{"formula": "orthorhombic dimolybdenum phosphide", "sg": "Pnma", "xc": "r2SCAN", "G [GPa]": 133, "elastic modulus (E) [GPa]": 338}
{"formula": "scheelite-type lanthanum arsenate", "xc": "r2SCAN", "G [GPa]": 52, "elastic modulus (E) [GPa]": 138}
{"formula": "orthorhombic germanium monoxide", "sg": "P212121", "xc": "r2SCAN", "G [GPa]": 19, "elastic modulus (E) [GPa]": 47}
{"formula": "SrNdGaO4", "sg": "P21/c", "xc": "r2SCAN", "G [GPa]": 52, "elastic modulus (E) [GPa]": 137}
{"formula": "monoclinic Na5SiP3", "sg": "P21/c", "xc": "r2SCAN", "G [GPa]": 19, "elastic modulus (E) [GPa]": 48}
{"formula": "orthorhombic ScReN3", "sg": "Cmcm", "xc": "r2SCAN", "G [GPa]": 140, "elastic modulus (E) [GPa]": 358}
{"formula": "AuRh2S4", "sg": "P2/m", "xc": "r2SCAN+rVV10", "G [GPa]": 16, "elastic modulus (E) [GPa]": 45}
{"formula": "monoclinic Sc2Ti4GeO13", "sg": "Cm", "xc": "r2SCAN", "G [GPa]": 71, "elastic modulus (E) [GPa]": 190}
{"formula": "monoclinic Ta7N9", "sg": "C2/m", "xc": "r2SCAN", "G [GPa]": 180, "elastic modulus (E) [GPa]": 453}
{"formula": "monoclinic Ta6Ga2Ge9As", "sg": "C2", "xc": "r2SCAN", "G [GPa]": 117, "elastic modulus (E) [GPa]": 283}
{"formula": "cubic Ni6OsZn", "sg": "Fm-3m", "xc": "r2SCAN", "G [GPa]": 103, "elastic modulus (E) [GPa]": 266}
{"formula": "Li2NH", "sg": "Pnma", "xc": "r2SCAN", "G [GPa]": 35, "elastic modulus (E) [GPa]": 82}
{"formula": "orthorhombic Ta10As3Se2", "sg": "Cmme", "xc": "r2SCAN", "G [GPa]": 63, "elastic modulus (E) [GPa]": 147}
{"formula": "monoclinic Ca36N11HTe18", "sg": "C2", "xc": "r2SCAN", "G [GPa]": 33, "elastic modulus (E) [GPa]": 80}
{"formula": "orthorhombic ordered Zr0.5Ti0.5Sn2", "sg": "F222", "xc": "r2SCAN+rVV10", "G [GPa]": 59, "elastic modulus (E) [GPa]": 146}
{"formula": "tetragonal TiTa4C5", "sg": "I4/m", "xc": "r2SCAN", "G [GPa]": 231, "elastic modulus (E) [GPa]": 561}
{"formula": "cubic potassium tantalate", "xc": "r2SCAN+rVV10", "G [GPa]": 137, "elastic modulus (E) [GPa]": 339, "lab value": "shear modulus = 124 GPa, Young's modulus = 316 GPa"}
{"formula": "orthorhombic arsenic pentasulfide", "sg": "Fdd2", "xc": "r2SCAN+rVV10", "G [GPa]": 7, "elastic modulus (E) [GPa]": 17}
{"formula": "triclinic Li18Cd11In2Sn9S39", "sg": "P1", "xc": "r2SCAN", "G [GPa]": 15, "elastic modulus (E) [GPa]": 40}
{"formula": "double perovskite Ba2YBiO6", "sg": "Fm-3m", "xc": "r2SCAN", "G [GPa]": 76, "elastic modulus (E) [GPa]": 190}
{"formula": "tetragonal CuMn14S14At", "sg": "I-4", "xc": "r2SCAN+U", "G [GPa]": 17, "elastic modulus (E) [GPa]": 47}
{"formula": "orthorhombic Hf3Au4Sn4", "sg": "Pmn21", "xc": "r2SCAN", "G [GPa]": 37, "elastic modulus (E) [GPa]": 99}
{"formula": "rhombohedral NiSc8In22TcS48", "sg": "R3", "xc": "r2SCAN", "G [GPa]": 30, "elastic modulus (E) [GPa]": 80}
{"formula": "trigonal Ba3SrZr2Nb2O12", "sg": "P-3", "xc": "r2SCAN", "G [GPa]": 43, "elastic modulus (E) [GPa]": 115}
{"formula": "cubic nickel disilicide", "sg": "Fm-3m", "xc": "LDA", "G [GPa]": 55, "elastic modulus (E) [GPa]": 148}
{"formula": "triclinic Cs2TaF7", "sg": "P1", "xc": "r2SCAN", "G [GPa]": 6, "elastic modulus (E) [GPa]": 17}
{"formula": "HfSiTe", "sg": "P-3m1", "xc": "r2SCAN+D4", "G [GPa]": 18, "elastic modulus (E) [GPa]": 48}
{"formula": "orthorhombic LaZrO2N", "sg": "Pnma", "xc": "r2SCAN", "G [GPa]": 94, "elastic modulus (E) [GPa]": 240}
{"formula": "Cs2CdInOF5", "sg": "I4mm", "xc": "r2SCAN+rVV10", "G [GPa]": 34, "elastic modulus (E) [GPa]": 87}
{"formula": "trigonal BeHfTe", "sg": "P-3m1", "xc": "r2SCAN+rVV10", "G [GPa]": 33, "elastic modulus (E) [GPa]": 82}
{"formula": "hexagonal Ba4PdSe3", "sg": "P-6m2", "xc": "r2SCAN+rVV10", "G [GPa]": 20, "elastic modulus (E) [GPa]": 50}
{"formula": "NaY2OF5", "sg": "P3m1", "xc": "r2SCAN", "G [GPa]": 42, "elastic modulus (E) [GPa]": 105}